Calculated properties

According to detailed balance with unit sticking on rev-vdW-DF2, AlCp adsorbed on Al-terminated NiAl(100) (remark: this method missed its lab check on binding energies; an adsorbate's ring lies on the surface, and has nearly left its metal) has a log10 of the desorption rate constant in s⁻¹ (200 °C) of -9.3, a log10 of the desorption rate constant in s⁻¹ (300 °C) of -4.5 and a log10 of the desorption rate constant in s⁻¹ (400 °C) of -1.2.
According to detailed balance with unit sticking on r²SCAN+rVV10//rev-vdW-DF2, CH3CH(CH3)CH3 adsorbed on Al-terminated D023-ZrAl3(110) (remark: the same calculation in rev-vdW-DF2 missed its lab check on binding energies) has a log10 of the desorption rate constant in s⁻¹ (200 °C) of 11.9, a log10 of the desorption rate constant in s⁻¹ (300 °C) of 12.3 and a log10 of the desorption rate constant in s⁻¹ (400 °C) of 12.6.
At the detailed balance with unit sticking on rev-vdW-DF2 level, CH$_{3}$C(O)CHCCH$_{2}$* on Al/Cu-terminated η2-CuAl(001), Miller indices in the b < c < a setting (remark: this method missed its lab check on binding energies) shows a log10 of the desorption rate constant in s⁻¹ (200 °C) of -14.8, a log10 of the desorption rate constant in s⁻¹ (300 °C) of -8.9 and a log10 of the desorption rate constant in s⁻¹ (400 °C) of -4.8.
According to detailed balance with unit sticking on optB88-vdW//rev-vdW-DF2, Ru(chd)(CO)3 adsorbed on Al/Ru-terminated RuAl(110) (chd: 1,3-cyclohexadiene) (remark: the same calculation in rev-vdW-DF2 missed its lab check on binding energies) has a log10 of the desorption rate constant in s⁻¹ (200 °C) of -17.0, a log10 of the desorption rate constant in s⁻¹ (300 °C) of -10.4 and a log10 of the desorption rate constant in s⁻¹ (400 °C) of -5.9.
At the detailed balance with unit sticking on optB88-vdW//rev-vdW-DF2 level, N$_{2}$H$_{4}$ adsorbed on the Ir (100) facet (remark: the same calculation in rev-vdW-DF2 missed its lab check on binding energies) shows a log10 of the desorption rate constant in s⁻¹ (200 °C) of -2.0, a log10 of the desorption rate constant in s⁻¹ (300 °C) of 1.4 and a log10 of the desorption rate constant in s⁻¹ (400 °C) of 3.7.
According to detailed balance with unit sticking on r²SCAN+rVV10//rev-vdW-DF2, Cu(hfac)(cod) adsorbed on Al/Cu-terminated θ-CuAl2(101) (cod: 1,5-cyclooctadiene, hfac: hexafluoroacetylacetonate) (remark: the same calculation in rev-vdW-DF2 missed its lab check on binding energies) has a log10 of the desorption rate constant in s⁻¹ (200 °C) of -10.9, a log10 of the desorption rate constant in s⁻¹ (300 °C) of -5.7 and a log10 of the desorption rate constant in s⁻¹ (400 °C) of -2.0.
At the detailed balance with unit sticking on rev-vdW-DF2 level, SiF$_{4}$ adsorbed on the Pt (111) facet (remark: this method missed its lab check on binding energies) shows a log10 of the desorption rate constant in s⁻¹ (200 °C) of 13.0, a log10 of the desorption rate constant in s⁻¹ (300 °C) of 13.2 and a log10 of the desorption rate constant in s⁻¹ (400 °C) of 13.3.
At the detailed balance with unit sticking on optB88-vdW//rev-vdW-DF2 level, SiF$_{3}$I on Co/Si-terminated CoSi$_{2}$(110) (remark: the same calculation in rev-vdW-DF2 missed its lab check on binding energies) shows a log10 of the desorption rate constant in s⁻¹ (200 °C) of 10.6, a log10 of the desorption rate constant in s⁻¹ (300 °C) of 11.4 and a log10 of the desorption rate constant in s⁻¹ (400 °C) of 12.0.
According to detailed balance with unit sticking on rev-vdW-DF2, SiH$_{3}$CH$_{3}$/MoSi$_{2}$(10$\bar{1}$1) (hexagonal phase, Si termination) (remark: this method missed its lab check on binding energies) has a log10 of the desorption rate constant in s⁻¹ (200 °C) of 11.7, a log10 of the desorption rate constant in s⁻¹ (300 °C) of 12.1 and a log10 of the desorption rate constant in s⁻¹ (400 °C) of 12.4.
At the detailed balance with unit sticking on RPBE//rev-vdW-DF2 level, Al(CH$_{3}$CH(CH$_{2}$)CH$_{3}$)Cl$_{2}$ adsorbed on Al-terminated Ni$_{2}$Al$_{3}$(10$\bar{1}$1) (remark: the same calculation in rev-vdW-DF2 missed its lab check on binding energies) shows a log10 of the desorption rate constant in s⁻¹ (200 °C) of 3.0, a log10 of the desorption rate constant in s⁻¹ (300 °C) of 5.6 and a log10 of the desorption rate constant in s⁻¹ (400 °C) of 7.4.
According to detailed balance with unit sticking on rev-vdW-DF2, cyclo[C(CH$_{3}$)(SiI$_{3}$)CHCHCHCH]/HfSi(210) (Si termination, b < c < a) (remark: this method missed its lab check on binding energies; an adsorbate has partly split; some starts fell apart, so it may be short-lived) has a log10 of the desorption rate constant in s⁻¹ (200 °C) of -7.5, a log10 of the desorption rate constant in s⁻¹ (300 °C) of -3.0 and a log10 of the desorption rate constant in s⁻¹ (400 °C) of 0.2.